Formula; Symmetry; Theory; Remark; Density of states within about 0.4 eV of the Fermi level [states/eV per atom]
hexagonal In₇Bi; P-6m2; DFT-PBE; doubtful: the k-mesh, or the interpolation on it, may be too coarse; 0.509